First-principles data

Q: What does r2SCAN+rVV10 give for a loss peak (mostly the O-H stretch of OH bonded to Hf; the lower in wavenumber of 2 such) in the infrared difference spectrum (after less before, reacting groups only, field normal to the surface, 20 cm-1 line width) of the step Hf-O-H* + SiH3(NiPr2) → Hf-O-SiH3* + HNiPr2 (earlier: HfCl4 binds at O-H and loses Cl as HCl, then H2O replaces the grafted group's Cl with OH, releasing HCl (three times)) on α-cristobalite SiO2(101) surface with 4.9 single silanol groups per nm² (1.6 nm² per periodic cell) (remark: not checked against measurements; the product may have lower forms)?
A: The IR band strength lost per cell, taken as that of one line with the same peak amplitude is 9.2 km/mol.

Task: estimate the r2SCAN+rVV10 result for a loss peak (mostly the Si-H stretch of SiH2 bonded to two Si; the lower in wavenumber of 2 such) in the infrared difference spectrum (after less before, reacting groups only, field normal to the surface, 20 cm-1 line width) of the step H* + H* → H2(g) (with both atoms from the first of two neighbouring top atoms that aren't dimerised (SiH-H and SiH-H); each site atom also has an outer H) on Si(001)-(2×1) surface covered with adsorbed hydrogen (2.4 nm² per periodic cell) (remark: not checked against measurements; this method's intensities are noisy on Si and Ge, and weak ones by twofold or more; the product may have lower forms).
Answer: IR band strength lost per cell, taken as that of one line with the same peak amplitude 3.3 km/mol

Q: What does r2SCAN+rVV10 give for a loss peak (mostly the symmetric N-H stretch of weakly hydrogen-bonded NH2 bonded to Al) in the infrared difference spectrum (after less before, reacting groups only, field normal to the surface, 20 cm-1 line width) of the step N-H* + HfCl4 → N-HfCl3* + HCl on saturated AlN(10-10) with one Al–NH2 bond per topmost Al and one N–H bond per topmost N (0.9 nm² per periodic cell) (remark: not checked against measurements; noisy force constants; the product may have lower forms)?
A: The IR band strength lost per cell, taken as that of one line with the same peak amplitude is 1.2 km/mol.

Q: What does r2SCAN+rVV10 give for a loss peak (mostly the antisymmetric C-H stretch of CH3 bonded to C) in the infrared difference spectrum (after less before, reacting groups only, field normal to the surface, 20 cm-1 line width) of the step Et* + H* → C2H6 (earlier: C2H6 dissociates at a bond to H) on clean (0001) surface of ruthenium (1.0 nm² per periodic cell) (remark: not checked against measurements; the product may have lower forms)?
A: The IR band strength lost per cell, taken as that of one line with the same peak amplitude is 7.4 km/mol.